compound, symmetry, theory, remark, formation energy per atom [eV atom⁻¹]
CdSn4Se5, I4/m, PBEsol, -, -0.45
Y3Rh2NiIn3, P-62m, r²SCAN, -, -0.77
Cs2PoAt6, Fm-3m, PBEsol, -, -0.91
HfZrBi, Pnma, PBEsol, -, -0.30
Ir3Ni3GeSi5, Pmm2, revTPSS, doubtful: it includes the strain energy of another functional's geometry, -0.51
Ag5Al7, Cmmm, HSE06, -, -0.01
Ca5Ag, P4/mmm, HSE06, doubtful: it includes the strain energy of another functional's geometry, -0.08
Hf3Cr3AsP2, P-62m, MACE-MPA-0 (machine-learned potential), -, -0.74
CuBSe2, Pna21, r²SCAN, -, -0.19
V3W3Ge2, R32, HSE06, doubtful: it includes the strain energy of another functional's geometry, -0.26
TaFeGe, P-62m, HSE06, doubtful: it includes the strain energy of another functional's geometry, 0.14
CsLiCu2Br4, I222, PET-OMat-S+D3(BJ) (machine-learned potential), -, -1.12
CaZnSbH, R3m, PBEsol, -, -0.53
HfZrIr6Ge8, Cm, SCAN+rVV10, doubtful: it includes the strain energy of another functional's geometry, -0.45
Hf4Pd2AgAu5, I4mm, r²SCAN, -, -0.67
MoSSe, Pnnm, r²SCAN+D3(BJ), -, -0.90